Computed values

compound & symmetry & system & theory & remark & result \\
\hline
dissociative electron attachment to gas-phase C$_6$F$_6$ yielding C$_6$F$_5$⁻ + F & - & parent molecule: hexafluorobenzene & B2GP-PLYP-D3(BJ)//ωB97X-D3(BJ) & not checked against measurements & thermodynamic threshold energy at 0 K 2.00 eV \\
SrTiO$_3$ (perovskite, 8 f.u. cell, 5 Hf in place of Ti) & - & single SQS realization, relaxed to zero stress then held at constant strain, P1 symmetry, a ≤ b ≤ c in the pseudocubic frame, monodomain state at 0 K & r²SCAN+rVV10 with PBEsol's Born charges and ε∞ & not checked against measurements; the cell is polar, so this may be a frozen ferroelectric's response; omits the quantum motion that keeps real SrTiO3 non-polar & large-signal permittivity along c over ±1 MV/cm 49.4; P$_{ind}$ (1 MV/cm, c axis, stiffer polarity) 4.28 μC cm⁻²; stored energy density at 1 MV/cm along c (stiffer field polarity) 2.14 J/cm³; induced dipole moment per unit volume at 1 MV/cm along +c or −c, whichever is dielectrically softer 4.29 μC cm⁻²; U$_{stored}$ (E = 1 MV/cm, E ∥ c, softer polarity) 2.14 J/cm³ \\
neutral Y atom interacting with a neutral Ag atom in vacuum & - & lowest-lying state found, measured from the free-atom dissociation limit & scalar-relativistic LDA & not checked against measurements & E$_{int}$ at R = 0.7 Å 904.9 eV; E$_{int}$ at R = 0.8 Å 540.5 eV; E$_{int}$ at R = 0.9 Å 323.3 eV; E$_{int}$ at R = 1 Å 197.9 eV; E$_{int}$ at R = 1.1 Å 124.1 eV; E$_{int}$ at R = 1.2 Å 79.16 eV \\
a-InGaZnO$_4$ & - & O vacancy holding one H (charge 0; as H on metal; the missing O was bonded to 2 In, 1 Ga and 1 Zn; nearest metals In at 1.9 Å, In at 2.1 Å, Zn at 2.2 Å, Ga at 3.3 Å and Ga at 3.4 Å) & LAK on r²SCAN geometries & not checked against measurements; a learned potential made the glass; it may ionize in a larger cell; this form is never the stable one in HSE06 & standard deviation σ of the entire In, Ga and H hyperfine pattern in ESR 375.9 mT; standard deviation σ of the entire In, Ga and H hyperfine pattern in ESR after removing the nucleus with the largest contribution 37.5 mT; participation ratio P of the spin distribution (~170-atom cell, whole cell = 1) 0.044 \\
Mo & Im-3m & Y_Mo at the (112) CTB & r2SCAN & - & net atomic charge of Y from Bader analysis, site nearest the fault plane 1.29 e; nearest-neighbour distance of Y at the site closest to the fault plane 2.839 Å; Bader charge on Y in the bulk-like region far from the fault 1.24 e; nearest-neighbor distance of Y far from the fault 2.807 Å; ΔV$_{rel}$ at a site remote from the fault plane 7.8 Å3 \\
near-interface Si dangling bond (back bonds: 2 Si, 1 O) in an Al$_2$O$_3$/SiO$_2$/Si(001) stack & - & 0.6 Å beneath the top (001) surface of Si in contact with SiO$_2$, interface 1 & TASK & one site in one model; the same calculation in HSE06 failed its lab check & U_eff (q = 0) 1.11 eV \\
Si(100)(2×1)-H, one H atop each dimer atom & - & etch step (*Si)2(*SiH)SiH + H2O2(g) → (*Si)2SiH(OH) + *SiH(OH) (H2O2 breaking the Si-Si dimer bond), A = 1.18 nm² per surface cell & rev-vdW-DF2//r²SCAN+rVV10 & not checked against measurements; other bonds change too & reaction energy referenced to the separated reactants -4.73 eV \\
neutral Ru atom interacting with a neutral Pt atom in vacuum & - & lowest-lying state found, measured from the free-atom dissociation limit & scalar-relativistic r²SCAN & not checked against measurements & E$_{int}$ at R = 0.9 Å 413.5 eV; E$_{int}$ at R = 1 Å 248.5 eV \\
hydrogen-occupied oxygen vacancy (one H) in a-In-Ga-Zn-O, metal atomic ratio In:Ga:Zn = 1:2:1 & - & mean over sites, Fermi level at the conduction band minimum, against ½O$_2$ and ½H$_2$ & HSE06 & a learned potential made the glass; not checked against measurements; some of its traps are shallow in r2SCAN, and may ionise in a larger cell & formation energy in charge state -1 4.36 eV \\
regular Si–Si linkage near the (001) Si/SiO$_2$ interface (model #2) & - & 1.9 Å into Si from interface 1, site bonded to 2 O and 2 Si & HSE06 & one site in one model; one charge is only metastable; this method missed its lab check & (+2/+1) charge transition level above the Si VBM -0.16 eV; trap depth below the Si conduction band, +2/+1 transition 1.29 eV; defect level (+2/+1) above E$_V$ of a-SiO$_2$ 3.60 eV; depth of the (+2/+1) defect level below the conduction band edge of amorphous SiO$_2$ 3.87 eV; (+2/0) charge transition level above the Si VBM -0.75 eV; trap depth below the Si conduction band, +2/0 transition 1.88 eV \\
Si$_3$N$_4$ & - & primary knock-on nitrogen atom, β-Si3N4 structure, on a threefold axis, bonded to 3 Si, 182-atom cell at 0 K, kicked along [-0.81 1 -0.19 -0.42], 18° from pointing at a bonded neighbour, on a line that passes 0.6 Å from the Si atom 1.6 Å ahead, one trajectory after a recoil of 32.6 eV & r²SCAN molecular dynamics & - & recoil atom displacement after 2.66 fs 0.54 Å; recoil atom displacement after 3.75 fs 0.71 Å; recoil atom displacement after 5.68 fs 0.88 Å; recoil atom displacement after 8.24 fs 0.99 Å; recoil atom displacement after 11.95 fs 1.20 Å; recoil atom displacement after 17.44 fs 1.53 Å \\
gas-phase reaction CH3CH2SH + cyclo[OSiH2OSiH2OSiH2OSiH2] → CH3CH2SSiH2OSiH2OSiH2OSiH2OH & - & second reactant: a molecular model of a siloxane ring of four Si; surface modeled: silica & PW6B95-D3(BJ)//ωB97X-D3(BJ) & not checked against measurements & enthalpy of reaction at 298 K 36.5 kJ mol⁻¹ \\
dissociation of adsorbed SiBr$_2$Cl$_2$ into SiBrCl$_2$* and Br* on Si-terminated t-MoSi$_2$(112) (tetragonal) & - & - & RPBE//rev-vdW-DF2 & - & apparent activation energy relative to the gas-phase reactant 0.90 eV \\
amorphous SiO2 with 4.1 OH per nm² & - & reaction O-H* + Mo(C6H6)2 → O-Mo(C6H6)(C6H6·H)* at a full inhibitor layer of (dimethylamino)trimethylsilane (bound by SiMe3(NMe2) + H* → SiC3H9* + C2H7N; 2.8 per nm²), 1.45 nm² cell, gas at 10 Pa & transition-state theory on rev-vdW-DF2//r²SCAN+rVV10 & not checked against measurements; a spectator ligand has slipped on or left its metal; one patch of a glass that a learned potential made; the slab has a lower form; with estimated vibrations & Arrhenius activation energy at 250 °C, relative to the adsorbed state 3.35 eV; lg(k/s⁻¹) for the reaction starting from the adsorbed state, 250 °C -20.2; log10 of the back-reaction rate constant in s⁻¹ at 250 °C 3.6 \\
atomic O adsorbed on Al/Ni-terminated NiAl(110) precovered with 4.3 CO per nm² & - & 0.94 nm² cell & rev-vdW-DF2 & this method missed its lab check on clean surfaces & energy of formation from H$_2$O(g) and H$_2$(g) -1.16 eV; change in E$_{ads}$ with respect to the pristine surface (positive = less strongly bound) -0.36 eV \\
AlN(10-10), with one NH2 on each top Al and one H on each top N & - & band of the bend of NH bonded to three Al (12 modes per cell), 0.9 nm² cell & r²SCAN+rVV10 & - & intensity-weighted mean harmonic frequency 958 cm-1; harmonic frequency of the deuterated isotopologue (D replacing H) 708 cm-1 \\